Computed values

- dehydrogenation of NH₃* to NH₂* by adsorbed N,N'-dimethylacetamidinate to form the adsorbed amidine on Cu(111), HMe-amd: N,N'-dimethylacetamidine, Me-amd: N,N'-dimethylacetamidinate: r²SCAN+rVV10//rev-vdW-DF2 (remark: the same calculation in rev-vdW-DF2 missed its lab check) Ea relative to separately adsorbed reactants 0.76 eV
- the reaction Ni(dmap)* + H* → Ni* + Hdmap* on Si-terminated NiSi2(111), Hdmap: 1-dimethylamino-2-propanol, dmap: 1-dimethylamino-2-propoxide: optB88-vdW//rev-vdW-DF2 (remark: the same calculation in rev-vdW-DF2 missed its lab check; the saddle is only one stage's, and another may be higher; DFT didn't follow the whole path) Ea relative to separately adsorbed reactants 2.03 eV
- reaction Ru(C6H6)* + O* → Ru* + cyclo[CH(O)CHCHCHCHCH]* on Ru(0001): r²SCAN+rVV10//rev-vdW-DF2 (remark: the same calculation in rev-vdW-DF2 missed its lab check; the saddle is only one stage's, and another may be higher; the barrier may be too low, as DFT didn't follow the whole path; DFT didn't follow the whole path) Ea relative to separately adsorbed reactants 2.43 eV
- formation of TaNI* and HI* from TaNI₂* and H* on the nitrogen-terminated (10-11) facet of ε-TaN: r²SCAN+rVV10//rev-vdW-DF2 (remark: the same calculation in rev-vdW-DF2 missed its lab check; only an estimate, as no saddle converged) Ea relative to separately adsorbed reactants 2.65 eV
- reaction Co(Cp)* + O* → Co* + cyclo[CH(O)CHCHCHCH]* on Co(0001): RPBE//rev-vdW-DF2 (remark: the saddle is only one stage's, and another may be higher; a lower path, on which other bonds change too, may exist; DFT didn't follow the whole path) Ea relative to separately adsorbed reactants 3.04 eV
- Ta(CH₃)₂(a) + H(a) → Ta(CH₃)(a) + CH₄(a) on TaSi₂(10-12) (Si-terminated): rev-vdW-DF2 (remark: this method missed its lab check) Ea relative to separately adsorbed reactants 0.78 eV
- reaction of adsorbed cyclo[C(CHCH₃)CHCHCHCH] with adsorbed O to adsorbed cyclo[C(CHCH₂)CHCHCHCH] and OH on Rh(211): r²SCAN+rVV10//rev-vdW-DF2 (remark: the same calculation in rev-vdW-DF2 missed its lab check; the slab's lower magnetic state isn't used) Ea relative to separately adsorbed reactants 1.17 eV
- conversion of the adsorbates Al(CH₃CH(CH₂)CH₃)3Cl and Ir(CO)₃ into the adsorbates Al(CH₃CH(CH₂)CH₃)2Cl and Ir(CH₃CH(CH₂)CH₃)(CO)₃ on IrAl(110) terminated by a mixed Al–Ir layer: RPBE//rev-vdW-DF2 (remark: a bond is so stretched that an adsorbate may be little more than its pieces; the barrier may be far too high, as the path may not begin at the reactant's lowest pose; the path may not begin at the reactant's pose) Ea relative to separately adsorbed reactants 1.51 eV
- the reaction IrF6* + H* → IrF5* + HF* on Ir(111): optB88-vdW//rev-vdW-DF2 (remark: the same calculation in rev-vdW-DF2 missed its lab check; the saddle is only one stage's, and another may be higher; DFT didn't follow the whole path) Ea relative to separately adsorbed reactants 0.95 eV
- hydrogen abstraction from NH₃* by acac*, yielding NH₂* and Hacac*, on Mo(111), Hacac: acetylacetone (enol), acac: acetylacetonate: RPBE//rev-vdW-DF2 Ea relative to separately adsorbed reactants 1.21 eV
- MoBr₂(a) + H(a) → MoBr(a) + HBr(a) on tetragonal MoSi₂(112) (Si-terminated): RPBE//rev-vdW-DF2 Ea relative to separately adsorbed reactants 1.79 eV
- AlI₂ + CuI → AlI₃ + Cu reaction with all species adsorbed on Al-terminated θ-CuAl₂(001): rev-vdW-DF2 (remark: this method missed its lab check; the saddle is only one stage's, and another may be higher; DFT didn't follow the whole path) Ea relative to separately adsorbed reactants 0.52 eV